trigonal Y2NiPt3Al2 (#156) by r2SCAN meta-GGA -> main component V_zz of the EFG tensor at Ni -1.89 ×10²¹ V/m², electric field gradient asymmetry η at the nickel nucleus 0.00, magnitude of C_Q(Ni) 7.41 MHz, frequency of the uppermost Ni NQR line 3.70 MHz
tetragonal Sc4Rh5Al (#123) by r2SCAN meta-GGA -> width of the hyperbolic region 0.00 eV, ⟨ε_2^inter⟩ (800–2500 nm) 48